r2SCAN run on MgAg3 in Pmmn finished: ρ = 8.28 g/cc, energy relative to the most stable decomposition products = -7 meV atom⁻¹, cohesive energy = 2.71 eV per atom, electronic DOS g(E_F) = 0.26 per eV per atom
r2SCAN run on rhombohedral BaPbHf2B4O12 in #167 finished: ρ = 6.14 g/cc, energy relative to the most stable decomposition products = 1 meV atom⁻¹, cohesive energy = 6.79 eV per atom
r2SCAN run on Ba2OsIr3B4 in P-4m2 finished: ρ = 10.05 g/cc, energy relative to the most stable decomposition products = 2 meV atom⁻¹, cohesive energy = 6.35 eV per atom, electronic DOS g(E_F) = 0.31 per eV per atom
r2SCAN run on K3Te4O12 in P4/mmm finished: ρ = 5.29 g/cc, energy relative to the most stable decomposition products = 134 meV atom⁻¹, cohesive energy = 3.63 eV per atom, electronic DOS g(E_F) = 0.10 per eV per atom
r2SCAN+D4 run on trigonal HfSc2C2 in #164 finished: ρ = 6.25 g/cc, energy relative to the most stable decomposition products = -16 meV atom⁻¹, electronic DOS g(E_F) = 0.25 per eV per atom
r2SCAN run on cubic Ga4Ni3Ge4 in #215 finished: ρ = 7.18 g/cc, cohesive energy = 3.89 eV per atom, electronic DOS g(E_F) = 0.296 per eV per atom
r2SCAN run on Pt4Cu3Ge in I4/mmm finished: ρ = 15.77 g/cc, energy relative to the most stable decomposition products = 6 meV atom⁻¹, cohesive energy = 5.06 eV per atom, electronic DOS g(E_F) = 0.34 per eV per atom
r2SCAN+rVV10 run on monoclinic In4Mg2Se3S5 in #8 finished: ρ = 4.62 g/cc, energy relative to the most stable decomposition products = 18 meV atom⁻¹, cohesive energy = 3.69 eV per atom